| Compound | Space group | System | Theory | Remark | Result |
|---|---|---|---|---|---|
| reaction Zr(CH3O)(MeCp)2(CH3)* + H* → Zr(MeCp)2(CH3)* + CH3OH* on Al-terminated D023-ZrAl3(110) | - | - | harmonic transition-state theory on RPBE//rev-vdW-DF2 | the saddle is only one stage's, and another may be higher; the barrier may be too low, as DFT didn't follow the whole path; DFT didn't follow the whole path | log₁₀(k1/s⁻¹), forward step, per site with θ = 1 for each adsorbed reactant, T = 200 °C -6.1; log₁₀(k1/s⁻¹), forward step, per site with θ = 1 for each adsorbed reactant, T = 300 °C -2.6; log₁₀(k1/s⁻¹), forward step, per site with θ = 1 for each adsorbed reactant, T = 400 °C -0.2; log₁₀(k_−1/s⁻¹), reverse step, per site with θ = 1 for each reacting adsorbate, T = 300 °C 3.0 |
| amorphous InGaZnO_x (In/Ga/Zn molar ratio 2/1/3) | - | O atom (bonded to 1 In, 1 Ga and 3 Zn at 1.90 to 2.50 Å), defect-free quenched configuration #4 | r2SCAN with semicore states | such values missed their lab check; a learned potential made the glass | ¹⁷O NMR quadrupolar coupling parameter C_Q 3.41 MHz |
| the reaction RhCl(PF3)2* → Rh(PF3)2* + Cl* on Rh(211) precovered with 11.2 B per nm² | - | 1.78 nm² cell | r2SCAN+rVV10//rev-vdW-DF2 | the same calculation in rev-vdW-DF2 missed its lab check on clean surfaces' barriers; the surface itself rearranges; only an estimate, as no saddle converged; the slab's lower magnetic state isn't used; the clean surface's value is doubtful | transition-state energy relative to that on the clean surface, both referenced to the gas phase 0.38 eV |
| an N vacancy with added Cl near the interface of Si3N4 on Si(001) | - | 0.1 Å into the Si from interface 1 | r²SCAN | one site in one model; shallow levels aren't counted; the defect moves or rebonds away from this site; includes a wider rearrangement of the stack | thermodynamically stable charge state across the entire band gap of Si 0.00 e |
| an O vacancy near the interface of amorphous Al2O3 on ZnO(11-20) | - | 2.1 Å into the amorphous Al2O3 from interface 1, at a site bonded to 3 Al | r²SCAN | one site in one model; shallow levels aren't counted; a lower structure may be missing | stable charge state across the ZnO band gap 2 e |
| Al solute at the Σ9 (114)[11̄0] STGB in fcc Ir | - | occupying Ir lattice sites, 0.8 solutes per nm² | LAK + Landauer transport | the same calculation in r2SCAN missed its lab check on pure metals' clean boundaries; a lower structure may exist; may not be converged | ΔRA relative to the clean boundary 0.031 fΩ m²; RA 0.600 fΩ m²; mean electron reflection probability 54.7 %; Landauer conductance per unit area 0.9115 ×10¹⁵ S/m² |
| cation-codoped polar orthorhombic Hf₀.₅Zr₀.₅O₂ containing Ca (6.25% of cation sites) and Ta (12.5% of cation sites) | - | zero external stress, one Hf₁₃Zr₁₃Ta₄Ca₂O₆₄ SQS supercell, one domain, index 1 for the long axis and 3 for the polar axis, pointing along P relative to fluorite | HSE06 | not checked against measurements | piezoelectric constant e33 -1.61 C/m²; piezoelectric constant e31 -2.34 C/m²; piezoelectric constant e32 -1.67 C/m²; piezoelectric constant e15 -0.29 C/m²; piezoelectric constant e24 0.70 C/m² |
| chlorine-passivated germanium (110) surface | - | reaction Ge2H6(g) + Cl* → GeH3* + GeH3Cl(g) (exchange with a surface group; the two bonds swap partners) at a surface Ge atom, 1.36 nm² simulation cell | RPBE//r2SCAN+rVV10 | not checked against measurements; a higher saddle may lie on the way; includes the strain of a crowded layer; other bonds change too; the products lie above the transition state; the saddle covers only a later part of the step | transition-state energy relative to the adsorbed state -0.20 eV; relative energy of the transition state (zero = separated reactants) -0.06 eV; overall energy barrier including desorption (largest rise from any state to a later one) 0.14 eV |
| clean Ru(0001) | - | band of the C-O stretch of CO bonded to Ru (one mode per cell) at the reacting site after the step Ni(CO)4 → Ni(CO)3* + CO*, slab model with a cell area of 1.0 nm² | rev-vdW-DF2 | such values missed their lab check in r2SCAN+rVV10; the product may have lower forms | harmonic frequency 1975 cm⁻¹ |
| hydroxylated anatase TiO2(001), with 4.7 terminal OH per nm² | - | surface O atom (bonded to 2 Ti, and to Ti of the adsorbate; 1.0 Å below the adsorbate-free surface's top heavy atom) beside the adsorbed product of the step O-H* + TiCl4 → O-TiCl3* + HCl, coverage 0.78 per nm² | HSE06 ΔSCF on r2SCAN+rVV10 geometries | its lab check passed, but had no case like this; the real surface's full reconstruction is left out; the product may have lower forms | O 1s binding energy (referenced to the vacuum level of the adsorbate-free surface, calibrated to one measured line) 536.02 eV; O 1s core-level shift with respect to the substrate line 0.26 eV |
| clean Pt(111) | - | ordered monolayer of the carboxylic acid C12H25NO2 (R-COOH → RCOO* + ½ H2, R = 11-aminoundecyl), 3.75 molecules/nm², 1 per cell | rev-vdW-DF2 | this kind of calculation missed its lab check; such tilts were far too large | tail-group tilt (from surface normal) 48 degrees |
| Pt-substituted Al(111) with 25% Pt in the first atomic layer | - | - | PBEsol | the added element's arrangement is assumed | electron work function 4.1 eV |
| silicon-I | - | interstitial Mn atom complexed with an Au substitutional (Mnᵢ–Au_Si), charge +1, spin 3/2, about C3v symmetry, nucleus: Si with 3 Si at 2.35 to 2.37 Å, 1 Au at 2.50 Å and 1 Mn at 2.72 Å, 2.72 Å from the atom with the most spin, mean of 3 alike | r2SCAN on HSE06 geometries | may be spin-contaminated; sensitive to the k-mesh; the isotropic part lacks core polarization | isotropic HFCC of ²⁹Si 23.8 MHz; silicon-29 dipolar hyperfine coupling constant (A∥ − A_iso)/2 7.10 MHz |
| α-cristobalite SiO₂(101) at a hydroxyl coverage of 4.9 nm⁻² (one OH per silanol Si) | - | reaction Ga-O-H* + GaMe3 → Ga-O-GaMe2* + CH4 (next cycle's ligand exchange; following O-H* + GaMe3 → O-GaMe2* + CH4 and then O-GaMe2* + H2O → O-GaMe(OH)* + CH4 and then O-GaMe(OH)* + H2O → O-Ga(OH)2* + CH4; the grafted Ga is bonded to one O and one OH of the surface), computational cell spanning 1.63 nm^2 | rev-vdW-DF2//r2SCAN+rVV10 | not checked against measurements; the starting surface has a lower form | E_ads before reaction (negative = bound) -0.81 eV; net energy change from isolated reactants to isolated products -1.25 eV; final-state energy with the by-product desorbed, referenced to the isolated reactants (best site found) -1.37 eV; ΔE (separated reactants → adsorbed products, before desorption) -1.35 eV; desorption energy of the gas-phase product 0.10 eV |
| tetragonal (P42/nmc) phase of ZrO₂ doped with Be on 3.12% of cation sites, with 1.56% of the O sites vacant for charge compensation | - | Zr₃₁BeO₆₃ SQS supercell, one configuration, matched to the polar phase's (111) plane at -2% biaxial strain, own lowest-energy orientation | PBEsol | the same calculation in r2SCAN+rVV10 missed its lab check | relative energy (polar Pca2_1 film = 0) -31.4 meV per formula unit |
| GaAlAs₂ (P-4m2) with a substitutional Se concentration of 3.4×10²⁰/cm³ (1.56% of As lattice sites) | - | ordered alloy, periodically repeated neutral dopants, lattice constants fixed at the undoped r2SCAN values, no SOC | TASK on r2SCAN geometries | not checked against measurements; the sampled k-points may miss some valleys | Fermi level position above the CBM 0.360 eV |
| rutile germania | - | Ni dopant on a Ge site (NiGe) | HSE06 | - | nearest-neighbour Ni–O distance, charge state 0 1.86 Å; Ni off-site displacement, q = 0 0.00 Å; nearest-neighbour Ni–O distance, charge state -1 1.88 Å; Ni off-site displacement, q = -1 0.00 Å; nearest-neighbour Ni–O distance, charge state -2 1.99 Å; Ni off-site displacement, q = -2 0.00 Å |
| SiH₃Cl* on Si-terminated C54-TiSi₂(111) precovered by Br* at 8.8 nm⁻² | - | periodic surface cell of 1.36 square nanometres | optB88-vdW//rev-vdW-DF2 | the same calculation in rev-vdW-DF2 missed its lab check on clean surfaces; the surface itself rearranges; the layer rearranges into a lower form than its reference; the search may have missed a lower arrangement of the layer; may include a further rebuilding of the surface; the layer is metastable | adsorbate binding energy (negative = attractive) -0.41 eV |
| β-Ga2O3 | C2/m | Be on Ga's site next to a vacancy of O, in its lowest form at each charge | HSE06 | not checked against measurements | change in defect formation energy at -1.5% volumetric strain under hydrostatic deformation, charge state +1, Fermi level at the VBM -86 meV; change in defect formation energy at +1.5% volumetric strain under hydrostatic deformation, charge state +1, Fermi level at the VBM 75 meV; ΔE_form (-2% biaxial strain, (001) plane, q = +1, EF at VBM) -357 meV; ΔE_form (+2% biaxial strain, (001) plane, q = +1, EF at VBM) 390 meV; formation energy relative to the unstrained crystal at -1% strain under [100] uniaxial stress, charge +1, Fermi energy at the valence band edge -76 meV; formation energy relative to the unstrained crystal at +1% strain under [100] uniaxial stress, charge +1, Fermi energy at the valence band edge 73 meV |
| hydroxylated monoclinic HfO₂(001) surface (7.6 bridging OH/nm²) | - | O atom (bonded to H and O; accepting an H bond from O, donating an H bond to O) of intact adsorbed H2O2, θ = 0.95 nm⁻² | r2SCAN ΔSCF on r2SCAN+rVV10 geometries | its lab check passed, but had no case like this; less sure, as electrons probably drifted into a level that the hole pulls down | O 1s binding energy (referenced to the vacuum level of the adsorbate-free surface, calibrated to one measured line) 538.45 eV; O 1s core-level shift with respect to the substrate line 3.15 eV; final-state contribution to the O 1s core-level shift relative to the substrate peak 0.84 eV |
| one adsorbed Al atom on a (111)-oriented Au substrate compressed by 3% along both in-plane directions | - | - | transition-state theory on PBEsol with r2SCAN+rVV10's prefactor | not checked against measurements; the prefactor is assumed, and may be tenfold off | per-path rate constant for adatom exchange with a surface atom at 25 °C 890000 s⁻¹; per-path rate constant for adatom exchange with a surface atom at 100 °C 1.9e+07 s⁻¹; per-path rate constant for adatom exchange with a surface atom at 250 °C 6.2e+08 s⁻¹; per-path rate constant for adatom exchange with a surface atom at 400 °C 4.3e+09 s⁻¹ |
| gaseous SnCl2(NEt2) | - | name: dichloro(diethylamido)tin | binary-encounter-Bethe (BEB) theory on Hartree-Fock orbitals with an ωB97M-V threshold | this method missed its lab check | peak total electron-impact ionisation cross-section 22.3 Å² |
| clean (110) surface of InP | - | reaction SiH4(g) → SiH3* + H* (dissociative adsorption; SiH3 goes to the P atom and H to the In atom) at two top atoms that face each other across a trough (bare In and bare P), computational cell spanning 1.47 nm^2 | r2SCAN+rVV10 | this method missed its lab check on barriers | transition-state energy above the adsorbed reactants 0.40 eV; transition state energy ETS referenced to the non-interacting reactants 0.04 eV; reverse activation barrier Ea,r 0.39 eV; overall Ea (max. rise from any state to a later state) 0.40 eV |
| CdMg₃Te₄ | P4̄3m, cubic | interstitial Pt atom (Ptᵢ), chemically ordered alloy | r2SCAN+rVV10 with HSE06 band edges | a lower state may be missing; such peaks were too low in GaN | vertical emission energy for radiative electron capture by the +1 state 1.67 eV |
| OH⁻-induced splitting of Ge(OH)₃-OGe(OH)₃ (GeO₂ model cluster) at its Ge–O bond under aqueous conditions | - | 1 extra explicit H2O, 1 M etchant, associative mechanism | ωB97M-V/SMD//B3LYP-D4 | this method missed its lab check; with so few waters the separated reactants lie too high, so the etchant seems too reactive | G_rel of the reactant complex (RC) at 25 °C, with the infinitely separated reactants set to zero -47.8 kJ mol⁻¹; free energy of TS1 (Ge–O formation with H transfer) relative to the isolated reactants at 25 °C -28.9 kJ mol⁻¹; Gibbs free energy change for forming the intermediate adduct from the separated reactants at 25 °C -59.7 kJ mol⁻¹; free energy of the second transition state (Ge–O bond breaking) relative to the isolated reactants at 25 °C -22.6 kJ mol⁻¹; relative Gibbs energy of the post-reaction complex (25 °C, separated reactants as zero) -52.1 kJ mol⁻¹ |
| indium gallium oxide (amorphous, 2 In per 1 Ga) | - | O atom (bonded to 3 In and 1 Ga; 2.83 Å from the defect) at an O vacancy (charge 0; the missing O was bonded to 2 In and 1 Ga; nearest metals Ga at 1.7 Å, In at 1.9 Å, In at 2.4 Å, In at 3.0 Å and Ga at 3.1 Å) | LAK on r2SCAN geometries | such values missed their lab check; a learned potential made the glass | ¹⁷O NMR quadrupolar coupling parameter C_Q 3.30 MHz |
| MgO | Fm-3m | Al on Mg's site next to F on O's site, charge 0 | r²SCAN | such values missed their lab check, which had only other elements | Mg 2p ΔBE (initial state, defective minus perfect crystal, 2-atom average at 2.2 Å from the defect center) 0.27 eV; Mg 2p ΔBE (initial state, defective minus perfect crystal, 2-atom average at 2.3 Å from the defect center) 0.28 eV; initial-state chemical shift of the magnesium 2p binding energy for one atom 3.2 Å from the centre of the defect, referenced to the perfect lattice -0.24 eV; initial-state chemical shift of the magnesium 2p binding energy for one atom 5.5 Å from the centre of the defect, referenced to the perfect lattice 0.27 eV |
| the transition state of the gas-phase silylation ZrCl4 + Si2Cl6 → Zr(SiCl3)Cl3 + SiCl4 | - | singlet path | ωB97X-D3(BJ) | - | Zr-Si Mayer bond order (extra bond between the reactants) 0.14; Hirshfeld group charge Q of the atoms originating from the first reactant -0.10 e |
| an O vacancy near the interface of Al2O3 on 4H-SiC(0001) | - | 0.5 Å into the amorphous Al2O3 from interface 2, the C face, (000-1), of 4H-SiC against Al2O3, total charge +1, reaction: H in the O vacancy → the vacancy + H on a nearby anion | r2SCAN + transition-state theory with a kT/h prefactor | one path at one site in one model; the products have a lower arrangement; not checked against measurements | base-10 logarithm of the reverse rate constant (s⁻¹) including zero-point energy at 125 °C 10.1; base-10 logarithm of the reverse rate constant (s⁻¹) including zero-point energy at 400 °C 11.5 |
| isopropanol adsorbed on clean Pd(111) | - | coverage 0.95 × 10¹⁴ cm⁻², molecular state | r2SCAN+rVV10 | - | total Bader charge summed over the adsorbate atoms, net of nuclear charge 0.06 e; adsorption-induced work function change -0.98 eV |
| indium zinc oxide (amorphous, 1 In per 2 Zn) | - | Zn atom (bonded to 5 O; to 4 O without the defect; 2.47 Å from the defect) at interstitial H (charge -1; as a hydroxyl; nearest metals Zn at 2.5 Å, Zn at 2.5 Å, In at 2.7 Å, In at 2.9 Å and Zn at 3.0 Å) | r²SCAN | such values missed their lab check; a learned potential made the glass; it may ionize in a larger cell; metals trap two of the electrons, and in HSE06 such forms are almost never as stable as charge +1; includes a lasting rearrangement of the glass; the sign means little, as η is near 1 | nuclear quadrupole coupling constant C_Q of ⁶⁷Zn 9.2 MHz; EFG asymmetry parameter η 0.99 |
| the aqueous cleavage of the Hf-O bond of Hf(OH)3-OHf(OH)3 (a cluster model of HfO2) by HF | - | no further explicit waters, etchant at 1 mol/L, a path on which the metal first binds the new group | ωB97M-V/SMD//B3LYP-D4 | this method missed its lab check; the metal has fewer neighbors than in many solids, so may react far more easily than its film; the metal may hold too few waters; ωB97M-V's barriers on metals are below measured ones; forms with a further bridge, which can be much lower, were left out | gas-phase ΔEel part of the activation Gibbs energy at 25 °C 50.0 kJ mol⁻¹; implicit solvation contribution to the free energy barrier at 25 °C 25.6 kJ mol⁻¹; ZPE correction to the activation free energy at 25 °C -11.1 kJ mol⁻¹; thermal enthalpy component of the free energy barrier at 25 °C -2.9 kJ mol⁻¹; entropic contribution (−TΔS‡) to the Gibbs free energy of activation at 25 °C 6.7 kJ mol⁻¹ |